{"compound": "CoPt2Ni3", "space_group": "P3m1, No. 156", "method": "EAM (force field)", "lowest Γ-point phonon frequency excluding acoustic modes (imaginary reported as negative) [1/cm]": 43.35}
{"compound": "CdAt2", "space_group": "R-3m, No. 166", "method": "PET-MAD-S 1.6+D3(BJ) (machine-learned potential)", "lowest Γ-point phonon frequency excluding acoustic modes (imaginary reported as negative) [1/cm]": 18.40}
{"compound": "Sc4NbCo5", "space_group": "P4/mmm", "method": "DFT (PBEsol)", "lowest Γ-point phonon frequency excluding acoustic modes (imaginary reported as negative) [1/cm]": 59.89}
{"compound": "NbMo6", "space_group": "R-3", "method": "MACE-MPA-0 (machine-learned potential)", "lowest Γ-point phonon frequency excluding acoustic modes (imaginary reported as negative) [1/cm]": 160.0}
{"compound": "PdSbF6", "space_group": "Fm-3m, No. 225", "method": "PET-MAD-S 1.6 (machine-learned potential)", "lowest Γ-point phonon frequency excluding acoustic modes (imaginary reported as negative) [1/cm]": 25.29}
{"compound": "BeHgS2", "space_group": "Pmn21, No. 31", "method": "DFT (PBEsol)", "lowest Γ-point phonon frequency excluding acoustic modes (imaginary reported as negative) [1/cm]": 27.22}
{"compound": "CoCu4", "space_group": "R-3m, No. 166", "method": "MEAM (force field)", "lowest Γ-point phonon frequency excluding acoustic modes (imaginary reported as negative) [1/cm]": 64.94}
{"compound": "In2AlTe4", "space_group": "I-42m, No. 121", "method": "DFT (PBEsol)", "lowest Γ-point phonon frequency excluding acoustic modes (imaginary reported as negative) [1/cm]": 38.45}
{"compound": "La2PbI2", "space_group": "P-3m1, No. 164", "method": "SevenNet-l3i5+D3(BJ) (machine-learned potential)", "lowest Γ-point phonon frequency excluding acoustic modes (imaginary reported as negative) [1/cm]": 48.36}
{"compound": "Sc2Pd2Sn", "space_group": "P4/mbm, No. 127", "method": "PET-OMAD-S (machine-learned potential)", "lowest Γ-point phonon frequency excluding acoustic modes (imaginary reported as negative) [1/cm]": 73.48}
{"compound": "LaZrTe3", "space_group": "C2/m, No. 12", "method": "DFT (PBEsol)", "lowest Γ-point phonon frequency excluding acoustic modes (imaginary reported as negative) [1/cm]": 62.91}
{"compound": "Mg6Pt2Ag", "space_group": "P-3m1, No. 164", "method": "EAM (force field)", "lowest Γ-point phonon frequency excluding acoustic modes (imaginary reported as negative) [1/cm]": 52.91}
{"compound": "Cs2NbCl4I2", "space_group": "I4/mmm, No. 139", "method": "DFT (PBEsol)", "lowest Γ-point phonon frequency excluding acoustic modes (imaginary reported as negative) [1/cm]": 19.78}
{"compound": "CaScSe2", "space_group": "P4/nmm, No. 129", "method": "DFT (PBEsol)", "lowest Γ-point phonon frequency excluding acoustic modes (imaginary reported as negative) [1/cm]": 59.38}
{"compound": "Sc4Ru3Co", "space_group": "I4/mmm, No. 139", "method": "DFT (PBEsol)", "lowest Γ-point phonon frequency excluding acoustic modes (imaginary reported as negative) [1/cm]": 132.8}
{"compound": "CoPt2Pd", "space_group": "P4/mmm, No. 123", "method": "DFT (PBEsol)", "lowest Γ-point phonon frequency excluding acoustic modes (imaginary reported as negative) [1/cm]": 86.65}
{"compound": "HfZrNb2N4", "space_group": "P3m1, No. 156", "method": "PET-MAD-S 1.6 (machine-learned potential)", "lowest Γ-point phonon frequency excluding acoustic modes (imaginary reported as negative) [1/cm]": 105.8}
{"compound": "LaCo2Zn5", "space_group": "Immm", "method": "DFT (PBEsol)", "lowest Γ-point phonon frequency excluding acoustic modes (imaginary reported as negative) [1/cm]": 73.78}
{"compound": "MgCd3Se3Te", "space_group": "P3m1, No. 156", "method": "DFT (PBEsol)", "lowest Γ-point phonon frequency excluding acoustic modes (imaginary reported as negative) [1/cm]": 25.17}
{"compound": "Au3Ag4", "space_group": "Immm, No. 71", "method": "DFT (PBEsol)", "lowest Γ-point phonon frequency excluding acoustic modes (imaginary reported as negative) [1/cm]": 37.92}
{"compound": "Ca8PN4", "space_group": "F-43m, No. 216", "method": "DFT (PBEsol)", "lowest Γ-point phonon frequency excluding acoustic modes (imaginary reported as negative) [1/cm]": 115.8}
{"compound": "Nb2W8Mo", "space_group": "C2/m", "method": "DFT (PBEsol)", "lowest Γ-point phonon frequency excluding acoustic modes (imaginary reported as negative) [1/cm]": 108.5}
{"compound": "Ni2AgAl3", "space_group": "P4/mmm, No. 123", "method": "MACE-MPA-0 (machine-learned potential)", "lowest Γ-point phonon frequency excluding acoustic modes (imaginary reported as negative) [1/cm]": 53.32}
{"compound": "Y4RuPt3", "space_group": "P4/mmm", "method": "DFT (PBEsol)", "lowest Γ-point phonon frequency excluding acoustic modes (imaginary reported as negative) [1/cm]": 43.75}